Simulation summary

AlKFr2Cl6 [Fm-3m, No. 225]
functional: PET-MAD-S 1.6 (machine-learned potential)
lowest q = 0 optical phonon frequency ν_opt (minus sign if imaginary): 37.23 cm^-1